Ca$_2$CoCuN [P4/mmm] by DFT-r2SCAN -> shear modulus 44.1 GPa, Young's modulus 111 GPa, Poisson ratio 0.26, density 4.12 g/cm³, hydrostatic bulk modulus 72.5 GPa, universal anisotropy index 1.5
monoclinic Sr₂CoWO₆ [P2₁/c] by r2SCAN+U -> shear modulus 65.1 GPa, Young's modulus 170 GPa, Poisson ratio 0.31, density 6.83 g/cm³, hydrostatic bulk modulus 149 GPa, universal anisotropy index 0.22